First-principles data

Within mTASK, Ag<sub>6</sub>Si<sub>2</sub>O<sub>7</sub> (P2/c) (remark: doubtful: the cell may not be fully relaxed) is found to have a median energy of the optical transitions of 7.300 eV. Within GGA-PBEsol, NaMg<sub>3</sub>CdP<sub>3</sub> (Pmm2) is found to have a computed band gap of 0.59 eV.